DFT results

compound; case; method; remark; stable charge state at the a-In3GaZn2O8 VBM [e]; thermodynamically stable charge state for EF at the a-In3GaZn2O8 CBM [e]
F interstitial near the amorphous HfO2/amorphous In3GaZn2O8 interface; depth of 0.6 Å in amorphous HfO2 from interface 2, 1 Hf neighbor(s) in charge state +1, 2 Hf neighbor(s) in charge state -1; HISS; "one site in one model; shallow levels aren't counted; includes a wider rearrangement of the stack"; 1; -1
near-interface N_O in an a-Al2O3/a-In3GaZn2O8 stack; in the amorphous In3GaZn2O8, 2.4 Å away from interface 1; HSE; "one site in one model; shallow levels aren't counted; includes a wider rearrangement of the stack; a more oxidized form may be more stable; its depth differs with its charge"; 5; -1